First-principles data

Formula & Case & Method & Work function Φ [eV] \\
\hline
Au2Ag12In5 & (100) film, about 13 Å thick (on the ordered crystal's own axes), with Pd for the outermost In & PBEsol & 4.5 \\
rock-salt cerium monoantimonide & (110) slab, 6.6-Å-thick slab & PBEsol & 3.3 \\